## monoclinic HfO2, vacancy–Sc defect pair (v_O–Sc_Hf), +2 charge state, spin-1/2, at the O site with 3 Hf neighbors at an average distance of 2.08 Å, near-C1 symmetry
r2SCAN on HSE06 geometries results
net spin on all the Hf atoms: -0.03 electrons
net spin on all the O atoms: 1.04 electrons
net spin on all the Sc atoms: -0.01 electrons

## ordered Hf0.5Zr0.5O2 in No. 7, vacancy–Y defect pair (v_O–Y_Hf), spin-1/2 center of approximate C1 symmetry in the 0 charge state, on the O site bonded to 2 Hf and 1 Zr (mean bond length 2.11 Å), polar o-phase, Hf and Zr ordered on alternate (001) planes
r2SCAN on HSE06 geometries results
net spin on all the Hf atoms: 0.15 electrons
net spin on all the O atoms: 0.34 electrons
net spin on all the Y atoms: 0.19 electrons
net spin on all the Zr atoms: 0.31 electrons